According to r2SCAN, the H-decorated V_O near the interface between amorphous Al₂O₃ and the (2̄01) face of β-Ga₂O₃ (depth 3.3 Å in β-Ga₂O₃ (from interface 1)) (remark: one site in one model; the passivant doesn't stay bonded at the defect; not checked against measurements) has a binding energy (positive if bound) relative to a free H atom (charge +2 before and after) of 1.72 eV and a binding energy (positive if bound) relative to a free H atom (Fermi level at the VBM of β-Ga2O3) of 3.84 eV.

According to HISS, nitrogen substituting for oxygen together with added hydrogen near the amorphous Al₂O₃/amorphous InGaZnO₄ interface (2.5 Å into the a-InGaZnO₄ from interface 1) (remark: one site in one model; includes a wider rearrangement of the stack; the passivant doesn't stay bonded at the defect; an unsure charge correction; not checked against measurements) has a binding energy (positive if bound) relative to a free H atom (charge +4 before and after) of 2.60 eV, a binding energy (positive if bound) relative to a free H atom (Fermi level at the VBM of amorphous InGaZnO4) of 5.89 eV and a binding energy (positive if bound) relative to a free H atom (Fermi level at mid-gap of amorphous InGaZnO4) of 4.11 eV.

At the HSE06 level, O on C's site with added H near the interface of nitrided SiO2 on the polar faces of 4H-SiC (depth 6.8 Å into 4H-SiC measured from interface 1, the (0001) Si face of 4H-SiC facing nitrided SiO₂) (remark: one site in one model; not checked against measurements) shows a binding energy (positive if bound) relative to a free H atom (charge +2 before and after) of -0.66 eV.

According to HSE06, a V_O–H complex near the m-HfO₂(001)/a-SiO₂ interface (d = 5.9 Å from interface 1 into m-HfO₂) (remark: one site in one model; the passivant doesn't stay bonded at the defect; its depth differs with its charge; not checked against measurements) has a binding energy (positive if bound) relative to a free H atom (charge +2 before and after) of 1.27 eV and a binding energy (positive if bound) relative to a free H atom (Fermi level at the VBM of monoclinic HfO2) of 4.73 eV.